Calculated properties

adsorbed Cl atom on the Si-terminated CoSi2(111) surface precovered with 1.8 PF3/nm², 1.12 nm² cell
functional: rev-vdW-DF2
shortest bond from adsorbate Cl to surface Si: 2.10 Å

atomic Cl adsorbed on Ru/Si-terminated CsCl-type RuSi(110) precovered with 3.1 PF3 per nm², 0.97 nm² cell
functional: rev-vdW-DF2
shortest bond from adsorbate Cl to surface Si: 2.34 Å
shortest bond from adsorbate Cl to surface Ru: 2.58 Å

atomic Cl adsorbed on Si-terminated MnP-type RhSi(011) (axes b < a < c) precovered with 4.4 PF3 per nm², 1.58 nm² cell
functional: rev-vdW-DF2
shortest bond from adsorbate Cl to surface Si: 2.10 Å